Simulation summary

Q: What does HISS give for Li on Zn's site next to interstitial F in InGaZnO4 (space group P2/m) (with its cations ordered, net spin 2 μB at charge 0 and 1 μB at charge -1) (remark: the same atoms are lower as another defect; such values missed their lab check)?
A: The FWHM at 0 K of the luminescence from electron capture by a centre of charge 0 is 0.60 eV.

Task: estimate the r²SCAN ΔSCF result for an O atom (neighbours Ga at 1.86 Å (which has 4 O), Ga at 1.87 Å (4 O), In at 2.17 Å (6 O)) in amorphous indium gallium oxide with an atomic In:Ga ratio of 1:5 (defect-free, quenched sample 8) (remark: not checked against measurements; a learned potential made the glass).
Answer: ΔE_B(O 1s) with respect to the pristine-film O average -0.35 eV

Q: What does r²SCAN+rVV10 give for an O vacancy near the interface of amorphous Al2O3 on monolayer MoS2 (6.2 Å into the amorphous Al2O3 from interface 1, at a site bonded to 3 Al, Fermi level at the VBM of monolayer MoS2, against O2 molecules) (remark: one site in one model; a nearby site is lower; a lower state of another sort isn't counted; includes a wider rearrangement of the stack; not converged with the cell's size; a lower structure may be missing; not checked against measurements)?
A: The E^f (q = +2) is 1.87 eV.

Q: What does r²SCAN ΔSCF give for the nearest metal to an H on metal at an O vacancy holding one H (charge +1) in amorphous oxide with a metal composition of In:Ga:Zn = 2:1:1 (remark: not checked against measurements; a learned potential made the glass; without the cell's charged background, about 0.2 eV higher per unit of positive charge; some sites include a lasting rearrangement of the glass)?
A: The Zn 2p CLS (min. of 7 Zn sites, site BE minus average Zn BE in the defect-free film) is 0.18 eV, the Zn 2p chemical shift with respect to the average Zn 2p binding energy in the defect-free film, highest of 7 sites where that atom is zinc is 0.83 eV, the chemical shift of the Zn 2p binding energy with respect to its average in the defect-free film, averaged over the 4 Zn atoms bound to 3 O and 1 H is 0.45 eV and the chemical shift of the Zn 2p binding energy with respect to its average in the defect-free film, averaged over the 3 Zn atoms bound to 4 O and 1 H is 0.38 eV.

Task: estimate the HSE06 ΔSCF on r²SCAN+rVV10 geometries result for a Mo atom (bonded to 6 C) of intact adsorbed Mo(CO)6 on bare TiO2 anatase (101) surface (coverage 0.86 per nm²) (remark: its lab check passed, but had no case like this; its calibration, in a metal, may not carry over; less sure for a transition metal in a compound).
Answer: BE(Mo 3d5/2) relative to E_vac of the surface prior to adsorption (single-line experimental calibration) 234.66 eV

Q: What does LC-ωPBE-D3(BJ)/SMD//B3LYP-D4 give for Si–O bond cleavage in Si(OSiH3)F2-OSiH3 (a cluster model of SiO2) by HF2⁻ in aqueous solution (no further explicit waters, etchant at 1 mol/L, associative path) (remark: this method missed its lab check; with so few waters the barrier may be far off)?
A: The ΔG‡ at 25 °C (maximum rise in G from the reactants or any prior minimum) is 66.8 kJ/mol and the log10 of the per-bond transition state theory rate in s⁻¹ at 25 °C in 1 M etchant is 1.1.

Task: estimate the r2SCAN result for lanthanum at the zirconium position adjacent to yttrium at the zirconium position in ordered Hf0.5Zr0.5O2 (space group Pc) (polar orthorhombic phase, Hf and Zr in alternate (001) planes, charge 0, atom: Y with 8 O at 2.11 to 3.06 Å, part of the defect).
Answer: ground-state partial charge on yttrium from Bader analysis 2.21 e

Q: What does r2SCAN give for N on As's site at the Ga core of the 30° Shockley partial in GaAs (space group F-43m) (Burgers vector 1/6⟨112⟩, line along ⟨110⟩, glide plane (111), core structure: glide set, with its core atoms paired along the line, one defect per 16.0 Å of line)?
A: The distance between nitrogen and its closest atom in the bulk, charge 0 is 2.07 Å, the Lowdin charge of N, bulk defect in charge state 0 is -0.71 e and the defect-induced volume change upon relaxation in the bulk, charge 0 is -29.3 Å^3.

Q: What does HSE06 on r²SCAN geometries give for the metal atom (of those within 4 Å) whose 1s level changes most at interstitial H (charge +1) in amorphous-phase In2O3 (remark: such values missed their lab check, which had only other elements; a learned potential made the glass; some sites aren't minima in HSE06; some sites include a lasting rearrangement of the glass)?
A: The mean abs(C_Q) of ¹¹⁵In over 29 sites where the atom is In is 221 MHz, the magnitude of the ¹¹⁵In NQCC C_Q, lowest of 29 In-occupied sites is 84 MHz, the ¹¹⁵In nuclear quadrupole coupling constant C_Q (absolute value, maximum over 29 indium sites) is 329 MHz, the ¹¹⁵In C_Q magnitude std. dev. (1σ, 29 In sites) is 58 MHz, the ¹¹⁵In C_Q magnitude (mean of the 13 sites with 5 O neighbors) is 237 MHz and the ¹¹⁵In C_Q magnitude (mean of the 14 sites with 6 O neighbors) is 203 MHz.

Task: estimate the LAK on r²SCAN geometries result for an O atom (bonded to 1 In and 2 Ga; 3.28 Å from the defect) at an O vacancy holding two H (charge +2; as one H on metal and a hydroxyl; the missing O was bonded to 1 In and 2 Ga; nearest metals Ga at 1.9 Å, In at 1.9 Å, Ga at 3.1 Å, Ga at 3.2 Å and Ga at 3.6 Å) in amorphous In-Ga-Zn oxide (In:Ga:Zn = 2:3:1) (remark: such values missed their lab check; a learned potential made the glass; includes a lasting rearrangement of the glass; the sign means little, as η is near 1).
Answer: oxygen-17 quadrupolar coupling C_Q -2.67 MHz

Task: estimate the HSEsol result for chlorine at the oxygen position adjacent to zinc at the gallium position in β-Ga2O3 (in its lowest form at each charge) (remark: the supercell may bias an open shell's anisotropy; not checked against measurements).
Answer: slope of defect formation energy vs. (001) biaxial tensile strain, charge state +1, Fermi level at VBM -233 meV/% and ∂E_form/∂ε for [100] uniaxial loading with free lateral relaxation, tensile strain positive, charge +1, Fermi energy at the VBM -67 meV/%

Task: estimate the HSE06+D3(BJ) result for an O vacancy near the interface of a-SiO2 on ML MoS2 (6.5 Å into the amorphous SiO2 from interface 2, at a site bonded to 2 Si) (remark: one site in one model).
Answer: total spin magnetisation in charge state +2 0.00 μ_B and shortest Si···Si separation across the vacancy, charge state +2 3.39 Å

Task: estimate the PBE0-D3(BJ)/SMD//B3LYP-D4 with no outer waters result for the aqueous conversion of [Hg(NH2OH)(OH)(H2O)2]⁺ (distorted seesaw, singlet, ligand bound by 1 amine N, protonated at O on N) to [Hg(NH2OH)(OH)]⁺ (linear, singlet, ligand bound by 1 amine N, protonated at O on N) (balanced by liquid water; ligand, in any protonation state: hydroxylamine) (remark: not checked against measurements).
Answer: standard Gibbs energy change at 25 °C -10.9 kJ/mol

Q: What does r²SCAN+rVV10 give for the reaction La-O-H* + SiCl4 → La-O-SiCl3* + HCl (next cycle's ligand exchange; following O-H* + LaCp3 → O-La(C5H5)2* + CpH and then O-La(C5H5)2* + H2O → O-La(C5H5)(OH)* + CpH and then O-La(C5H5)(OH)* + H2O → O-La(OH)2* + CpH; the grafted La is bonded to two O and two OH of the surface) on α-cristobalite SiO2(101) surface with 4.9 single silanol groups/nm² (1.63 nm² cell) (remark: the starting surface has a lower form)?
A: The Si–O interatomic distance for the new bond in the product structure is 1.57 Å.

Q: What does LAK on r²SCAN geometries give for the metal with the most spin at an O vacancy holding one H (charge 0; with one electron trapped on metals) in amorphous indium gallium oxide with an atomic In:Ga ratio of 1:1 (remark: not checked against measurements; a learned potential made the glass; the isotropic part lacks core polarization; such forms are almost never the stable ones; some sites may ionize in a larger cell; some sites have a separate and much higher structure than the next lower charge's)?
A: The isotropic hyperfine coupling constant of ¹¹⁵In, mean over 7 sites where the atom is In is 5775 MHz, the ¹¹⁵In isotropic hyperfine constant A_iso (lowest of the 7 sites at which that atom is In) is 2722 MHz, the A_iso(¹¹⁵In) (max. of 7 sites where that metal is In) is 8032 MHz, the 1σ spread of ¹¹⁵In A_iso over 7 sites where that metal is In is 2123 MHz, the ¹¹⁵In isotropic hfc, mean over 3 sites where it bonds to 3 O is 5271 MHz and the ¹¹⁵In isotropic hfc, mean over 4 sites where it bonds to 4 O is 6153 MHz.

Task: estimate the CCSD(T)//ωB97X-D3(BJ) result for the gas-phase dissociative electron attachment e⁻ + LaCl2(OSiMe3) → LaCl(OSiMe3) + Cl⁻ (remark: not checked against measurements).
Answer: thermochemical reaction threshold ΔE(0 K) 1.72 eV